Calculated properties

CaNb3S6 (No. 182); r²SCAN; Bader partial charge averaged over Ca sites: 1.54 e; Bader partial charge averaged over Nb sites: 1.61 e; Bader partial charge averaged over S sites: -1.06 e
Ba2Au4In3Ge (No. 115); r²SCAN; Bader partial charge averaged over Ba sites: 1.33 e; Bader partial charge averaged over Au sites: -0.97 e; Bader partial charge averaged over In sites: 0.42 e; Bader partial charge averaged over Ge sites: -0.03 e
YPt4Al3 (No. 166); r²SCAN; Bader partial charge averaged over Y sites: 1.87 e; Bader partial charge averaged over Pt sites: -2.06 e; Bader partial charge averaged over Al sites: 2.12 e
C17H12F12N12 (No. 82); r²SCAN+rVV10; Bader partial charge averaged over C sites: 0.76 e; Bader partial charge averaged over H sites: 0.12 e; Bader partial charge averaged over N sites: -0.52 e; Bader partial charge averaged over F sites: -0.67 e
La3Mg7Al4 (No. 12); r²SCAN; Bader partial charge averaged over La sites: 1.21 e; Bader partial charge averaged over Mg sites: 1.07 e; Bader partial charge averaged over Al sites: -2.77 e
NiVAsO6 (No. 163); r²SCAN+U; Bader partial charge averaged over Ni sites: 1.45 e; Bader partial charge averaged over V sites: 2.39 e; Bader partial charge averaged over As sites: 2.90 e; Bader partial charge averaged over O sites: -1.12 e
La2Ti3VO10 (No. 21); r²SCAN+U; Bader partial charge averaged over La sites: 2.16 e; Bader partial charge averaged over Ti sites: 2.30 e; Bader partial charge averaged over V sites: 1.81 e; Bader partial charge averaged over O sites: -1.30 e
C10H14Cl2N2O2Pd (P-1); r²SCAN+rVV10; Bader partial charge averaged over N sites: -0.62 e; Bader partial charge averaged over H sites: 0.08 e; Bader partial charge averaged over Pd sites: 0.78 e; Bader partial charge averaged over C sites: 0.20 e; Bader partial charge averaged over O sites: -0.76 e; Bader partial charge averaged over Cl sites: -0.55 e
Ti2VGa3 (Immm); r²SCAN; Bader partial charge averaged over Ti sites: 1.24 e; Bader partial charge averaged over V sites: 0.54 e; Bader partial charge averaged over Ga sites: -1.01 e
CaGaGe3 (P21/m); r²SCAN; Bader partial charge averaged over Ca sites: 1.40 e; Bader partial charge averaged over Ga sites: 0.28 e; Bader partial charge averaged over Ge sites: -0.56 e
C10H8Ag3ClN2O4S2 (C2/c); r²SCAN+rVV10; Bader partial charge averaged over Ag sites: 0.50 e; Bader partial charge averaged over C sites: 0.18 e; Bader partial charge averaged over O sites: -1.05 e; Bader partial charge averaged over N sites: -1.29 e; Bader partial charge averaged over H sites: 0.09 e; Bader partial charge averaged over S sites: -0.22 e
Cs3Ca2Cl6 (No. 139); r²SCAN+rVV10; Bader partial charge averaged over Cs sites: 0.85 e; Bader partial charge averaged over Ca sites: 1.27 e; Bader partial charge averaged over Cl sites: -0.85 e